Relaxed structures from a DFT study of As on Ga's site at the As core of the perfect 60° dislocation in GaAs (F-43m)

They can include metastable forms and reference structures, such as a clean host or a free molecule. Learned potentials proposed many of the starting structures, and made any amorphous part.

Carriers that the clean core traps (288 As and 288 Ga atoms, charge -1, net moment 1 μB), relaxed in r2SCAN:
576
Lattice="18.9511 -19.7375 -0.8986 22.6495 19.7375 0.508 0 0 16.0337" pbc="T T T"
As 24.818 -0.43 -0.23
As 23.015 -3.707 0.008
Ga 18.334 -2.879 -0.003
Ga 25.321 -2.868 0.009
Ga 23.181 -6.17 0.139
As 16.099 -3.755 0.085
As 20.649 -16.859 0.208
Ga 23.027 -16.025 0.206
As 23.191 -13.558 0.235
As 25.607 -10.274 0.229
Ga 20.928 -9.452 0.221
As 20.874 -6.991 0.161
As 27.958 -6.919 0.204
Ga 16.267 -6.195 0.223
As 30.341 -3.434 0.182
Ga 16.125 -16.035 0.267
As 16.278 -13.581 0.327
Ga 25.554 -12.764 0.251
Ga 18.581 -12.74 0.265
As 18.624 -10.285 0.266
Ga 27.953 -9.436 0.27
Ga 30.3 -5.985 0.276
Ga 14.068 -9.482 0.387
As 14.011 -7.06 0.391
Ga 11.645 -3.021 0.42
As 11.138 -0.646 0.39
As 11.785 -10.292 0.514
Ga 32.88 -2.735 0.494
Ga 9.474 -6.372 0.624
As 7.161 -7.051 0.729
As 9.471 -3.99 0.747
As 40.434 -0.435 0.661
As 33.517 -0.316 0.726
Ga 35.923 0.443 0.682
As 36.466 2.867 0.837
Ga 5.171 -2.856 0.878
Ga 1.203 0.443 1.047
Ga 32.135 3.964 1.011
Ga 34.443 7.039 0.963
As 5.712 -0.44 1.073
Ga 8.137 0.333 1.069
As 8.823 2.745 1.137
As 32.13 6.355 1.065
As 29.897 3.113 1.164
Ga 29.814 10.279 1.168
Ga 11.358 3.452 1.268
As 11.316 6.003 1.251
Ga 13.651 6.926 1.33
Ga 27.56 7.079 1.252
As 13.658 9.447 1.277
As 27.521 9.498 1.265
Ga 25.331 13.591 1.344
Ga 25.448 3.741 1.414
As 18.405 6.152 1.41
As 25.313 6.188 1.357
Ga 20.711 6.983 1.407
As 20.669 9.444 1.379
Ga 16.002 10.273 1.351
Ga 22.973 10.282 1.355
As 23.028 12.739 1.383
As 16.064 12.761 1.355
Ga 18.424 13.559 1.398
As 25.504 16.042 1.422
As 14.443 -0.544 1.544
As 16.252 2.836 1.465
As 23.21 2.861 1.506
Ga 18.555 3.687 1.494
As 18.625 16.022 1.457
Ga 20.998 16.866 1.467
As 21.36 -0.44 1.748
Ga 16.672 0.387 1.669
Ga 23.616 0.421 1.732
As 28.272 -0.356 1.773
As 19.518 -3.716 2.023
Ga 21.794 -2.881 1.983
Ga 30.278 0.889 2.04
As 26.604 -3.654 2.057
Ga 14.932 -2.929 2.072
Ga 28.952 -2.765 2.117
Ga 19.539 -16.022 2.221
Ga 22.041 -12.733 2.24
As 22.093 -10.268 2.227
Ga 24.424 -9.452 2.223
As 17.42 -7.014 2.227
As 24.389 -6.976 2.159
Ga 19.698 -6.17 2.158
Ga 26.716 -6.133 2.184
As 17.204 -16.882 2.258
As 19.711 -13.564 2.262
Ga 15.18 -12.731 2.346
As 29.119 -10.316 2.293
Ga 17.483 -9.46 2.276
As 31.477 -6.885 2.31
As 15.199 -10.296 2.376
Ga 12.87 -6.267 2.414
As 12.75 -3.854 2.402
Ga 10.639 -9.524 2.541
Ga 33.855 -6.119 2.454
As 34.02 -3.637 2.504
As 10.614 -7.125 2.6
Ga 36.454 -2.862 2.568
As 36.982 -0.432 2.676
Ga 39.359 0.421 2.674
Ga 6.074 -6.208 2.757
Ga 8.461 -3.097 2.794
Ga 32.572 0.721 2.771
As 6.159 -3.777 2.857
Ga 35.461 3.784 2.862
As 35.54 6.208 2.945
As 2.275 -0.413 3.045
As 33.17 3.08 2.983
As 9.047 -0.73 3.095
Ga 4.652 0.438 3.075
As 5.207 2.865 3.106
Ga 7.654 3.622 3.137
Ga 30.994 7.113 3.094
As 30.965 9.515 3.15
Ga 28.763 3.907 3.183
As 7.761 6.113 3.161
As 28.714 6.315 3.24
Ga 10.14 6.893 3.235
As 12.669 2.706 3.31
Ga 12.488 10.324 3.261
Ga 26.393 10.308 3.285
As 26.425 12.744 3.332
Ga 13.144 0.236 3.427
As 26.598 2.914 3.424
Ga 14.988 3.638 3.427
As 14.878 6.123 3.358
As 21.882 6.16 3.416
Ga 17.206 6.967 3.401
Ga 24.161 7.007 3.365
As 17.18 9.444 3.364
As 24.112 9.457 3.351
Ga 19.509 10.265 3.383
As 19.572 12.73 3.399
Ga 21.901 13.566 3.397
Ga 24.433 16.892 3.442
As 19.765 2.858 3.523
Ga 22.04 3.703 3.495
As 22.099 16.024 3.461
As 17.896 -0.445 3.72
Ga 20.156 0.411 3.712
Ga 27.044 0.495 3.726
As 24.818 -0.43 3.778
As 23.015 -3.707 4.016
Ga 18.335 -2.879 4.006
Ga 25.321 -2.868 4.017
Ga 23.181 -6.17 4.147
As 16.099 -3.754 4.094
As 20.648 -16.859 4.217
Ga 23.027 -16.025 4.214
As 23.191 -13.558 4.243
As 25.607 -10.274 4.238
Ga 20.928 -9.451 4.229
As 20.874 -6.991 4.17
As 27.958 -6.919 4.213
Ga 16.267 -6.194 4.232
As 30.341 -3.434 4.19
Ga 16.125 -16.035 4.276
As 16.277 -13.581 4.335
Ga 25.555 -12.765 4.26
Ga 18.581 -12.74 4.274
As 18.624 -10.285 4.274
Ga 27.953 -9.436 4.279
Ga 30.3 -5.985 4.284
Ga 14.069 -9.482 4.396
As 14.012 -7.06 4.4
Ga 11.644 -3.021 4.427
As 11.137 -0.646 4.394
As 11.785 -10.291 4.522
Ga 32.88 -2.735 4.502
Ga 9.474 -6.372 4.632
As 7.162 -7.051 4.737
As 40.434 -0.435 4.67
As 33.517 -0.317 4.734
Ga 35.923 0.443 4.69
As 9.47 -3.99 4.756
As 36.466 2.867 4.845
Ga 5.171 -2.856 4.887
Ga 32.135 3.964 5.02
Ga 34.443 7.039 4.971
As 5.711 -0.44 5.082
Ga 8.135 0.332 5.076
Ga 1.202 0.443 5.055
As 8.823 2.744 5.146
As 32.13 6.355 5.074
As 29.897 3.113 5.172
Ga 29.814 10.279 5.177
Ga 11.358 3.452 5.277
As 11.316 6.003 5.26
Ga 13.651 6.926 5.339
Ga 27.56 7.078 5.26
As 13.658 9.447 5.286
As 27.521 9.498 5.273
Ga 25.448 3.741 5.423
As 18.405 6.152 5.419
As 25.313 6.188 5.365
Ga 20.711 6.983 5.415
As 20.669 9.444 5.387
Ga 16.002 10.273 5.359
Ga 22.973 10.282 5.363
As 23.028 12.739 5.391
As 16.064 12.761 5.363
Ga 18.424 13.559 5.407
Ga 25.331 13.591 5.353
As 25.504 16.042 5.43
As 16.252 2.835 5.474
As 23.211 2.861 5.515
Ga 18.555 3.687 5.502
As 18.625 16.022 5.466
Ga 20.997 16.866 5.476
As 14.443 -0.544 5.553
Ga 16.673 0.387 5.677
Ga 23.616 0.421 5.74
As 21.36 -0.44 5.757
As 28.272 -0.356 5.782
As 19.518 -3.716 6.032
Ga 21.794 -2.88 5.991
Ga 30.278 0.889 6.049
As 26.604 -3.654 6.065
Ga 14.931 -2.929 6.081
Ga 28.952 -2.765 6.126
Ga 19.539 -16.022 6.23
Ga 22.04 -12.733 6.248
As 22.093 -10.268 6.236
Ga 24.423 -9.452 6.232
As 17.42 -7.014 6.236
As 24.389 -6.976 6.167
Ga 19.698 -6.17 6.166
Ga 26.716 -6.133 6.192
As 17.204 -16.882 6.266
As 19.711 -13.564 6.27
As 29.119 -10.316 6.302
Ga 17.483 -9.46 6.284
As 31.477 -6.885 6.319
Ga 15.181 -12.731 6.354
As 15.199 -10.296 6.384
Ga 12.87 -6.266 6.422
As 12.75 -3.854 6.41
Ga 10.639 -9.524 6.55
Ga 33.855 -6.119 6.463
As 34.02 -3.637 6.512
As 10.614 -7.125 6.609
Ga 36.454 -2.861 6.577
As 36.982 -0.432 6.684
Ga 39.359 0.421 6.683
Ga 6.074 -6.208 6.766
Ga 8.461 -3.096 6.802
Ga 32.572 0.722 6.78
As 6.159 -3.776 6.865
Ga 35.461 3.784 6.87
As 33.17 3.08 6.991
As 35.54 6.208 6.953
As 9.049 -0.728 7.102
As 2.275 -0.413 7.054
Ga 4.652 0.438 7.085
As 5.207 2.865 7.114
Ga 7.654 3.621 7.146
Ga 30.994 7.113 7.102
Ga 28.764 3.906 7.192
As 7.761 6.113 7.17
As 28.714 6.315 7.248
Ga 10.14 6.893 7.243
As 30.965 9.515 7.158
As 12.67 2.707 7.319
Ga 12.488 10.324 7.269
Ga 26.393 10.308 7.293
As 26.425 12.744 7.34
Ga 13.145 0.237 7.435
As 26.598 2.914 7.433
Ga 14.988 3.638 7.436
As 14.879 6.124 7.366
As 21.882 6.16 7.424
Ga 17.206 6.967 7.409
Ga 24.161 7.007 7.374
As 17.18 9.444 7.372
As 24.113 9.457 7.36
Ga 19.509 10.265 7.392
As 19.572 12.73 7.408
Ga 21.901 13.566 7.405
As 19.765 2.858 7.531
Ga 22.04 3.703 7.504
As 22.099 16.024 7.47
Ga 24.433 16.892 7.45
As 17.896 -0.445 7.728
Ga 20.156 0.411 7.721
Ga 27.044 0.495 7.735
As 24.818 -0.43 7.787
As 23.015 -3.707 8.025
Ga 18.334 -2.879 8.014
Ga 25.321 -2.868 8.026
As 16.099 -3.754 8.102
As 20.648 -16.859 8.225
Ga 23.027 -16.025 8.223
As 25.607 -10.274 8.246
Ga 20.928 -9.452 8.238
As 20.874 -6.991 8.178
As 27.958 -6.919 8.221
Ga 16.267 -6.195 8.24
Ga 23.181 -6.17 8.156
As 30.341 -3.433 8.199
Ga 16.125 -16.035 8.284
As 16.277 -13.581 8.344
As 23.191 -13.558 8.252
Ga 25.555 -12.764 8.268
Ga 18.581 -12.74 8.282
As 18.624 -10.285 8.283
Ga 27.953 -9.436 8.287
Ga 30.3 -5.985 8.293
Ga 14.069 -9.482 8.404
As 14.012 -7.06 8.408
Ga 11.644 -3.021 8.436
As 11.139 -0.646 8.402
As 11.785 -10.292 8.53
Ga 32.879 -2.735 8.51
Ga 9.475 -6.372 8.641
As 7.162 -7.051 8.745
As 40.434 -0.435 8.678
As 33.516 -0.316 8.743
Ga 35.922 0.443 8.699
As 9.471 -3.989 8.764
Ga 5.171 -2.856 8.895
As 36.466 2.867 8.854
Ga 32.135 3.964 9.028
Ga 34.443 7.039 8.98
As 5.712 -0.44 9.09
Ga 8.136 0.33 9.085
Ga 1.202 0.443 9.064
As 32.13 6.355 9.082
As 8.824 2.743 9.154
As 29.897 3.113 9.181
Ga 29.814 10.279 9.185
Ga 11.358 3.452 9.285
As 11.316 6.003 9.268
Ga 13.651 6.926 9.347
Ga 27.56 7.078 9.269
As 13.658 9.447 9.294
As 27.521 9.498 9.282
Ga 25.448 3.741 9.431
As 18.405 6.153 9.427
As 25.313 6.188 9.374
Ga 20.711 6.983 9.423
As 20.669 9.444 9.396
Ga 16.002 10.273 9.368
Ga 22.973 10.282 9.372
As 23.028 12.739 9.4
As 16.064 12.761 9.372
Ga 18.424 13.559 9.415
Ga 25.331 13.591 9.361
As 25.504 16.042 9.439
As 16.253 2.835 9.482
As 23.21 2.861 9.523
Ga 18.555 3.687 9.511
As 18.625 16.022 9.474
Ga 20.998 16.866 9.484
As 14.443 -0.543 9.562
Ga 16.672 0.387 9.685
Ga 23.616 0.421 9.749
As 21.36 -0.44 9.765
As 28.272 -0.356 9.79
As 19.518 -3.716 10.04
Ga 21.794 -2.88 10
As 26.604 -3.654 10.073
Ga 14.931 -2.929 10.089
Ga 28.952 -2.765 10.134
Ga 30.278 0.889 10.058
Ga 19.539 -16.022 10.238
As 22.093 -10.268 10.244
Ga 24.424 -9.452 10.24
As 17.42 -7.014 10.244
As 24.389 -6.976 10.176
Ga 19.698 -6.17 10.175
Ga 26.716 -6.133 10.201
As 17.204 -16.882 10.275
As 19.711 -13.564 10.279
Ga 22.041 -12.733 10.257
As 29.119 -10.316 10.31
Ga 17.483 -9.46 10.293
As 31.477 -6.884 10.327
Ga 15.18 -12.731 10.363
As 15.199 -10.296 10.393
Ga 12.87 -6.267 10.43
As 12.75 -3.854 10.418
Ga 33.855 -6.119 10.471
As 34.02 -3.637 10.521
Ga 10.639 -9.524 10.558
As 10.614 -7.125 10.617
Ga 36.454 -2.862 10.585
As 36.982 -0.432 10.693
Ga 39.359 0.421 10.691
Ga 6.074 -6.208 10.774
Ga 8.461 -3.097 10.811
Ga 32.572 0.722 10.788
As 6.159 -3.777 10.874
Ga 35.461 3.784 10.879
As 33.17 3.08 11
As 35.54 6.208 10.962
As 9.049 -0.729 11.113
As 2.276 -0.413 11.062
Ga 4.653 0.438 11.093
As 5.207 2.865 11.123
Ga 30.994 7.113 11.111
Ga 7.655 3.622 11.153
Ga 28.763 3.907 11.2
As 7.761 6.113 11.178
As 30.965 9.515 11.167
As 12.669 2.707 11.327
As 28.714 6.315 11.256
Ga 10.14 6.893 11.251
Ga 12.488 10.324 11.278
Ga 26.393 10.308 11.302
As 26.425 12.744 11.349
Ga 13.144 0.237 11.444
As 26.598 2.914 11.441
Ga 14.989 3.638 11.444
As 14.879 6.124 11.375
As 21.882 6.16 11.432
Ga 17.206 6.967 11.418
Ga 24.161 7.007 11.382
As 17.18 9.444 11.38
As 24.112 9.457 11.368
Ga 19.509 10.265 11.4
As 19.572 12.73 11.416
Ga 21.901 13.566 11.414
As 19.765 2.858 11.54
Ga 22.04 3.703 11.512
As 22.099 16.024 11.478
Ga 24.434 16.892 11.458
As 17.895 -0.445 11.737
Ga 20.156 0.411 11.729
Ga 27.044 0.495 11.743
As 24.818 -0.43 11.795
As 23.014 -3.707 12.033
Ga 18.334 -2.879 12.022
Ga 25.321 -2.868 12.034
As 16.099 -3.754 12.111
As 20.649 -16.859 12.234
Ga 23.027 -16.025 12.231
Ga 20.928 -9.451 12.246
As 20.873 -6.991 12.187
As 27.958 -6.919 12.23
Ga 16.267 -6.194 12.249
Ga 23.181 -6.17 12.164
As 30.341 -3.433 12.207
Ga 16.125 -16.035 12.292
As 23.191 -13.558 12.26
Ga 25.555 -12.765 12.276
Ga 18.581 -12.74 12.29
As 18.624 -10.285 12.291
As 25.607 -10.274 12.254
Ga 27.953 -9.436 12.295
Ga 30.3 -5.985 12.301
As 16.278 -13.581 12.352
Ga 14.068 -9.482 12.413
As 14.011 -7.06 12.417
Ga 11.644 -3.02 12.443
As 11.138 -0.646 12.411
As 11.785 -10.292 12.539
Ga 32.88 -2.735 12.519
Ga 9.475 -6.372 12.649
As 40.435 -0.435 12.686
Ga 35.922 0.443 12.707
As 7.162 -7.051 12.754
As 9.471 -3.99 12.772
As 33.517 -0.317 12.751
Ga 5.171 -2.856 12.903
As 36.466 2.867 12.862
Ga 32.135 3.964 13.037
Ga 34.443 7.039 12.988
As 5.713 -0.44 13.098
Ga 8.139 0.333 13.095
Ga 1.203 0.443 13.072
As 32.13 6.355 13.091
As 8.824 2.745 13.163
As 29.897 3.114 13.189
Ga 29.814 10.279 13.194
Ga 11.358 3.453 13.294
As 11.316 6.004 13.276
Ga 27.56 7.078 13.277
As 13.658 9.447 13.302
As 27.521 9.498 13.29
Ga 25.447 3.741 13.44
As 18.405 6.152 13.435
As 25.313 6.188 13.382
Ga 13.651 6.926 13.356
Ga 20.711 6.983 13.432
As 20.669 9.444 13.404
Ga 16.002 10.273 13.376
Ga 22.973 10.282 13.38
As 23.028 12.739 13.408
As 16.064 12.761 13.38
Ga 18.424 13.559 13.423
Ga 25.331 13.591 13.369
As 25.504 16.042 13.447
As 16.252 2.835 13.491
As 23.21 2.861 13.532
Ga 18.554 3.686 13.519
As 18.625 16.022 13.483
Ga 20.998 16.866 13.493
As 14.442 -0.543 13.57
Ga 16.671 0.387 13.694
As 21.36 -0.44 13.774
As 28.272 -0.356 13.799
Ga 23.616 0.42 13.757
As 19.518 -3.716 14.048
Ga 21.794 -2.88 14.008
As 26.604 -3.654 14.082
Ga 14.93 -2.929 14.097
Ga 28.952 -2.765 14.143
Ga 30.278 0.89 14.066
Ga 19.539 -16.022 14.246
Ga 24.424 -9.452 14.248
As 24.389 -6.976 14.184
Ga 19.698 -6.17 14.183
Ga 26.716 -6.133 14.209
As 17.204 -16.882 14.283
As 19.711 -13.563 14.287
Ga 22.041 -12.733 14.265
As 22.093 -10.268 14.253
As 29.119 -10.316 14.319
Ga 17.483 -9.46 14.301
As 17.42 -7.014 14.252
As 31.477 -6.885 14.336
Ga 15.18 -12.731 14.371
As 15.199 -10.296 14.401
Ga 12.87 -6.266 14.439
As 12.749 -3.853 14.427
Ga 33.855 -6.119 14.48
As 34.02 -3.637 14.529
Ga 10.639 -9.524 14.567
As 10.613 -7.126 14.626
Ga 36.454 -2.862 14.594
As 36.982 -0.432 14.701
Ga 39.359 0.421 14.699
Ga 6.074 -6.207 14.783
Ga 8.462 -3.096 14.819
Ga 32.572 0.721 14.797
As 6.16 -3.776 14.882
Ga 35.461 3.784 14.887
As 33.17 3.08 15.008
As 35.54 6.208 14.97
As 9.05 -0.729 15.122
As 2.276 -0.413 15.07
Ga 4.654 0.437 15.101
As 5.207 2.865 15.131
Ga 30.994 7.113 15.119
Ga 7.654 3.622 15.162
Ga 28.763 3.907 15.208
As 7.761 6.114 15.187
As 30.965 9.515 15.175
As 12.669 2.706 15.336
As 28.714 6.315 15.265
Ga 10.14 6.893 15.26
Ga 12.488 10.324 15.286
Ga 26.393 10.308 15.31
As 26.598 2.914 15.449
As 14.879 6.124 15.383
As 21.882 6.16 15.441
Ga 17.206 6.967 15.426
Ga 24.161 7.007 15.39
As 17.18 9.444 15.389
As 24.112 9.457 15.377
Ga 19.509 10.265 15.408
As 19.572 12.73 15.425
As 26.425 12.744 15.357
Ga 21.901 13.566 15.422
Ga 13.142 0.236 15.453
As 19.765 2.858 15.548
Ga 14.988 3.638 15.452
Ga 22.04 3.703 15.521
As 22.099 16.024 15.486
Ga 24.434 16.892 15.467
As 17.895 -0.445 15.745
Ga 20.155 0.411 15.737
Ga 27.044 0.495 15.752
